DFT results

- freestanding (001)-oriented tetragonal Hf₀.₅Zr₀.₅O₂ (P42/nmc) thin film with a thickness of 6 cation layers, uncapped, 2×1 surface supercell, Hf and Zr each occupying every other cation plane, face indexed on a 3.6 × 3.6 × 5.2 Å lattice: PBEsol on r2SCAN+rVV10 geometries (remark: not checked against measurements; it may have no barrier to the lower form; only metastable) γ_surf (mean of both faces) 1.39 J m-2, ΔE vs. bulk monoclinic (P21/c) 478.4 meV per cation, absolute electrostatic potential energy difference between the vacuum regions on either side of the slab 0.00 eV
- free-standing (110) slab of monoclinic (P21/c) HfO₂ with 8 cation layers, 1 × (O → 2 Cl) per face per cell, cell area 38 Å²: LDA on r2SCAN+rVV10 geometries (remark: not checked against measurements) γ_surf (mean of both faces, relative to the crystal and free HCl and H2O at 0 K) 0.76 J m-2, energy measured from bulk monoclinic (P21/c) and reservoirs of free HCl and H₂O at 0 K 223.9 meV per cation, total-energy change per oxygen atom of the bare film replaced by 2 Cl, with uptake of HCl and release of H₂O (exothermic if negative) -2.272 eV, absolute electrostatic potential energy difference between the vacuum regions on either side of the slab 0.00 eV
- free-standing (111) slab of polar orthorhombic (Pca21) ZrO₂ with 5 cation layers, slab at +3% equibiaxial strain, polar axis along [001], coverage of 1 OH⁻ (positive face) and 1 H⁺ (negative face) per 49 Å²: LDA on r2SCAN+rVV10 geometries (remark: not checked against measurements) γ_surf (mean of both faces, relative to the equally strained crystal and free H2O at 0 K) 1.21 J m-2, energy relative to the bulk monoclinic (P21/c) phase without strain and free H2O at 0 K 503.4 meV per cation, energy of the equally strained parent crystal relative to the unstrained bulk monoclinic (P21/c) phase 137.1 meV per cation, H₂O uptake energy of the bare film, normalised to the number of charge pairs placed on its faces (negative if favourable) -1.630 eV
- (100)-cut slab of θ-Al₂O₃ (C2/m) with 6 cationic layers and vacuum on both sides, indexed on a 11.8 × 2.9 × 5.6 Å cell, 2×1 cell, with 2 × (O replaced by NH) on each face per 33 Å² cell: r2SCAN+rVV10 (remark: not checked against measurements) γ_surf (mean of both faces, relative to the crystal and free NH3 and H2O at 0 K) 2.09 J m-2, energy relative to the bulk α (corundum, R-3c) phase and free NH3 and H2O at 0 K 431.0 meV per cation, energy of the crystal that it was cut from relative to the bulk α (corundum, R-3c) phase 76.9 meV per cation, total-energy change per substitution of NH for O on the bare film, with uptake of NH₃ and release of H₂O (negative when energetically favoured) 1.109 eV
- rhodium silicide (RhSi) (space group Pnma), (001)-oriented surface, outer planes as cut: Si/Rh/Rh/Si at depths of 0.0/0.9/1.5/2.5 Å, axes: 5.6 × 3.1 × 6.4 Å: optB88-vdW//rev-vdW-DF2 (remark: not checked against measurements) γ_surf 2.15 J m-2
- Rh-Al compound RhAl (space group Pm3̄m), (111)-oriented surface, outer planes as cut: Al/Rh/Al/Rh at depths of 0.0/0.9/1.7/2.6 Å: optB88-vdW//rev-vdW-DF2 (remark: not checked against measurements) γ_surf (at mid-range chemical potentials) 2.06 J m-2
- a free-standing (110) film of 5 cation layers cut from rock salt (Fm-3m) MgO, bare: HSE06 on r2SCAN+rVV10 geometries (remark: not checked against measurements) γ_surf (mean of both faces) 2.42 J m-2, energy relative to the bulk rock salt (Fm-3m) phase 750.3 meV per cation, absolute electrostatic potential energy difference between the vacuum regions on either side of the slab 0.00 eV
- freestanding (100) film of orthorhombic TiO₂ (brookite, space group Pbca) with a thickness of 10 cation layers, pristine surface, indexed using lattice parameters 9.2, 5.4 and 5.1 Å: PBEsol on r2SCAN+rVV10 geometries (remark: not checked against measurements) γ_surf (mean of both faces) 1.01 J m-2, absolute electrostatic potential energy difference between the vacuum regions on either side of the slab 0.02 eV
- Cu (space group Fm-3m), (401) surface, unreconstructed, vicinal to (100): PBEsol (remark: not checked against measurements) γ_surf 1.93 J m-2; vs measured: Cu (Fm-3m): mean surface energy 1.78 J/m²
- free-standing wurtzite (P6_3mc) ZnO(101̄0) slab with 6 cation layers, (2×1) cell, 2 H₂O(ads)/34 Å² on each side: one-shot HSE06 on r2SCAN+rVV10 orbitals and geometries (remark: the same calculation in r2SCAN+rVV10 missed its lab check) γ_surf (mean of both faces, relative to the crystal and free H2O at 0 K) -0.20 J m-2, ΔE per adsorbed H₂O with respect to the clean film (negative when adsorption is favored) -1.267 eV